Computed values

We ran PBE+D3(BJ) on a neutral S antisite on the W site (site 4 of 4) in W4Se5S3 in Cm, monoclinic (24 atoms per supercell) and found that its theoretical maximum bandgap in the neighbourhood of the Fermi energy is 0.274 eV and its theoretical energy separation between the highest filled and lowest empty states is 0.000 eV.